DFT results

According to ωB97M-V/SMD//B3LYP-D4, the second intermediate in the aqueous cleavage of the Ga-O bond of Ga(OH)2(H2O)-OGa(OH)2(H2O) (a cluster model of Ga2O3) by oxalic acid (3 further explicit waters, etchant at 1 mol/L, a path on which the metal first binds the new group; at this point: with the bond whole and a new group other than water on the metal) has a Wiberg bond order (WBO) of the gallium–oxygen bond to the leaving group of 0.44, a partial charge on the central Ga from IAO population analysis of 1.31 e and a partial charge on the leaving oxygen from intrinsic atomic orbital analysis of -0.82 e. According to ωB97M-V/SMD//B3LYP-D4, transition state 2 of the Ga(OH)F(H2O)-OGa(OH)2(H2O) + HF2⁻ reaction in aqueous solution (Ga–O scission, cluster model of Ga2O3) (3 further explicit waters, etchant at 1 mol/L, a path on which the metal first binds the new group; at this point: Ga-F forms) has a Wiberg bond order (WBO) of the gallium–oxygen bond to the leaving group of 0.45, a partial charge on the central Ga from IAO population analysis of 1.38 e, a partial charge on the leaving oxygen from intrinsic atomic orbital analysis of -0.84 e and a Wiberg bond order (WBO) of the forming gallium–fluorine bond of 0.14. At the ωB97M-V/SMD//B3LYP-D4 level, the first transition state in the aqueous cleavage of the Ga-O bond of Ga(OH)2(H2O)-OSi(OH)3 (a cluster model of a silicate of Ga) by HCl (3 further explicit waters, etchant at 1 mol/L, its parts already together, a path on which the metal first binds the new group; at this point: Ga-Cl forms) shows a Wiberg bond order (WBO) of the gallium–oxygen bond to the leaving group of 0.64, a partial charge on the central Ga from IAO population analysis of 1.32 e, a partial charge on the leaving oxygen from intrinsic atomic orbital analysis of -1.01 e and a Wiberg bond order (WBO) of the forming gallium–chlorine bond of 0.25. At the ωB97M-V/SMD//B3LYP-D4 level, the first transition state in the aqueous cleavage of the Ga-O bond of Ga(OH)2(H2O)-OIn(OH)2(H2O) (a cluster model of an oxide of In, Ga, Zn or Sn, such as IGZO or ITO) by HCl (3 further explicit waters, etchant at 1 mol/L, its parts already together, a path on which the metal first binds the new group; at this point: Ga-Cl forms) (remark: the vibrations don't confirm a saddle) shows a Wiberg bond order (WBO) of the gallium–oxygen bond to the leaving group of 0.51, a partial charge on the central Ga from IAO population analysis of 1.32 e, a partial charge on the leaving oxygen from intrinsic atomic orbital analysis of -0.85 e and a Wiberg bond order (WBO) of the forming gallium–chlorine bond of 0.13. At the ωB97M-V/SMD//B3LYP-D4 level, the first transition state in the aqueous cleavage of the Ga-O bond of Ga(OH)2(H2O)-OIn(OH)2(H2O) (a cluster model of an oxide of In, Ga, Zn or Sn, such as IGZO or ITO) by H2O2 (keeping its O-O bond) (3 further explicit waters, etchant at 1 mol/L, a path on which the metal first binds the new group; at this point: Ga-O forms and H transfer) shows a Wiberg bond order (WBO) of the gallium–oxygen bond to the leaving group of 0.46, a partial charge on the central Ga from IAO population analysis of 1.30 e, a partial charge on the leaving oxygen from intrinsic atomic orbital analysis of -0.86 e and a Wiberg bond order (WBO) of the forming gallium–oxygen bond of 0.33. According to ωB97M-V/SMD//B3LYP-D4, the second transition state of Ga-O bond breaking during aqueous etching of Ga2O3 with H3PO4 (modeled by the Ga(OH)2(H2O)-OGa(OH)2(H2O) cluster) (3 further explicit waters, etchant at 1 mol/L, a path on which the metal first binds the new group; at this point: Ga-O breaks) has a Wiberg bond order (WBO) of the gallium–oxygen bond to the leaving group of 0.07, a partial charge on the central Ga from IAO population analysis of 1.40 e and a partial charge on the leaving oxygen from intrinsic atomic orbital analysis of -0.86 e. At the ωB97M-V/SMD//B3LYP-D4 level, TS3 (aqueous Ga–O cleavage by HF2⁻, GaF2(H2O)-OGa(OH)2(H2O) cluster model of Ga2O3) (3 further explicit waters, etchant at 1 mol/L, a path on which the metal first binds the new group; at this point: Ga-O breaks) shows a Wiberg bond order (WBO) of the gallium–oxygen bond to the leaving group of 0.08, a partial charge on the central Ga from IAO population analysis of 1.42 e and a partial charge on the leaving oxygen from intrinsic atomic orbital analysis of -0.87 e. At the ωB97M-V/SMD//B3LYP-D4 level, the second intermediate in the aqueous cleavage of the Ga-O bond of [Ga(OH)3-OSi(OH)3]⁻ (a cluster model of a silicate of Ga) by H2O2 (keeping its O-O bond) (3 further explicit waters, etchant at 1 mol/L, a path on which the metal first binds the new group; at this point: with the bond whole and a new group other than water on the metal) shows a Wiberg bond order (WBO) of the gallium–oxygen bond to the leaving group of 0.25, a partial charge on the central Ga from IAO population analysis of 1.29 e and a partial charge on the leaving oxygen from intrinsic atomic orbital analysis of -0.86 e. At the ωB97M-V/SMD//B3LYP-D4 level, the second intermediate in the aqueous cleavage of the Ga-O bond of [Ga(OH)3-OSi(OH)3]⁻ (a cluster model of a silicate of Ga) by HF2⁻ (3 further explicit waters, etchant at 1 mol/L, a path on which the metal first binds the new group; at this point: with the bond whole and a new group other than water on the metal) (remark: continuum solvation is poor at so high a charge) shows a Wiberg bond order (WBO) of the gallium–oxygen bond to the leaving group of 0.52, a partial charge on the central Ga from IAO population analysis of 1.31 e and a partial charge on the leaving oxygen from intrinsic atomic orbital analysis of -1.02 e. According to ωB97M-V/SMD//B3LYP-D4, the second transition state in the aqueous cleavage of the Ga-O bond of [Ga(OH)3-OSi(OH)3]⁻ (a cluster model of a silicate of Ga) by HCl (3 further explicit waters, etchant at 1 mol/L, its parts already together, a path on which the metal first binds the new group; at this point: Ga-O breaks and H transfer) has a Wiberg bond order (WBO) of the gallium–oxygen bond to the leaving group of 0.38, a partial charge on the central Ga from IAO population analysis of 1.20 e and a partial charge on the leaving oxygen from intrinsic atomic orbital analysis of -0.95 e. At the ωB97M-V/SMD//B3LYP-D4 level, the transition state in the aqueous cleavage of the Ga-O bond of Ga(OH)2(H2O)-OGa(OH)2(H2O) (a cluster model of Ga2O3) by OH⁻ (3 further explicit waters, etchant at 1 mol/L, hydrolysis; at this point: Ga-O breaks) shows a Wiberg bond order (WBO) of the gallium–oxygen bond to the leaving group of 0.14, a partial charge on the central Ga from IAO population analysis of 1.33 e and a partial charge on the leaving oxygen from intrinsic atomic orbital analysis of -0.87 e. At the ωB97M-V/SMD//B3LYP-D4 level, the second transition state in the aqueous cleavage of the Ga-O bond of Ga(OH)2(H2O)-OGa(OH)2(H2O) (a cluster model of Ga2O3) by H2SO4 (3 further explicit waters, etchant at 1 mol/L, its parts already together, a path on which the metal first binds the new group; at this point: Ga-O breaks) shows a Wiberg bond order (WBO) of the gallium–oxygen bond to the leaving group of 0.07, a partial charge on the central Ga from IAO population analysis of 1.37 e and a partial charge on the leaving oxygen from intrinsic atomic orbital analysis of -0.89 e.